Calculated properties

Q: What does DFT-r2SCAN give for BaO18Pb5Sr2Ta4 [P-6, No. 174]?
A: The mean atomic volume is 16.1 Å³ per atom.

Q: What does DFT-r2SCAN give for Ca2O2SeTeZn2 [P3m1, No. 156] (remark: without LO-TO splitting)?
A: The maximum zone-center phonon frequency (no LO-TO splitting) is 596 cm^-1.

Q: What does DFT (LDA) give for Hg2Mg2SSe3 [P3m1, No. 156] (-3% biaxial strain parallel to (10-10), zero out-of-plane strain) (remark: doubtful: the gap is so narrow that the bands may be crossed or inverted)?
A: The calculated electronic band gap is 0.08 eV.

Q: What does SevenNet-0 (machine-learned potential) give for RbSeTl [F-43m, No. 216]?
A: The mean atomic volume is 39.6 Å³ per atom.

Q: What does HSE12s give for Nb2Ni2RuTi [I4/mmm, No. 139]?
A: The calculated electronic band gap is 0.00 eV.

Q: What does PBEsol+D3 give for ordered Cd0.6Hg0.4Te [R3m, No. 160]?
A: The formation energy per atom is -0.19 eV/atom.

Q: What does SevenNet-0+D3(BJ) (machine-learned potential) give for AsBGaN [P-6m2, No. 187] (remark: doubtful: it relaxed to a cell whose proportions differ from the given one's by over 8%)?
A: The mean atomic volume is 15.2 Å³ per atom.

Q: What does TASK give for AgF6GaIn2 [P-3m1, No. 164]?
A: The electron effective mass m* is 0.70 m_e.

Q: What does DFT-PBEsol give for NPtV3 [Pm-3m, No. 221]?
A: The softest optical mode frequency at q = 0 (negative if unstable) is 153.0 cm^-1, the total EPC strength λ is 0.561 and the average distance an electron travels between collisions at room temperature is 2.809 nm.

Task: estimate the MN12-SX result for ordered Ge0.25Si0.75 [Pmmn, No. 59] ((001) biaxial strain, ε = +3%).
Answer: calculated minimum direct band gap 0.820 eV

Q: What does DFT-PBEsol give for AsMg2N3 [Cmc21, No. 36]?
A: The mean atomic volume is 12.1 Å³ per atom.

Q: What does DFT-r2SCAN give for C7Hf3Si4 [R3m, No. 160] (lattice parameters set to Ti3Si4C7 values) (remark: doubtful)?
A: The mean clamped-ion dielectric constant is 11.06 and the direction-averaged n(0) is 3.326.